formula & space group & case & method & result \\
\hline
YScV2O8 & I-4 & +1.5% biaxial strain in the (001) plane, other dimensions held & DFT (PBEsol) & softest optical mode frequency at q = 0 (negative if unstable) 147.7 cm^-1; relative permittivity ε$_{r}$ (electronic contribution, averaged over directions) 5.555; orientationally averaged refractive index in the long-wavelength limit 2.357; n$_{e}$ − n$_{o}$ -0.137 \\
tetragonal Ga$_{2}$Ag$_{2}$Y & I4/mmm, no. 139 & - & HSE12s & incompressibility 83 GPa \\
Cs5CuAs2 & R-3m & - & DD-RSH-CAM & calculated bandgap 1.75 eV \\
monoclinic CuAgBa$_{2}$S$_{4}$ & C2/m, no. 12 & lattice parameters set to Sr$_{2}$AgCuS$_{4}$ values & DFT (r2SCAN) & ⟨d$_{NN}$⟩ 2.432 Å; average Ba-site bond length (6 nearest neighbors) 2.985 Å \\